At the r²SCAN + spin-orbit coupling level, holes in Ag3Ga(PO4)2 (C2/m) shows a largest ratio of power factor to scattering time at 300 K of 15 ×10¹⁰ W/(m K² s), a largest ratio of power factor to scattering time at 600 K of 14 ×10¹⁰ W/(m K² s) and a largest ratio of power factor to scattering time at 900 K of 12 ×10¹⁰ W/(m K² s).